Calculated properties

1. Al7GaP4As4 (space group Pmm2): GFN1-xTB (tight binding) bulk elastic modulus 68 GPa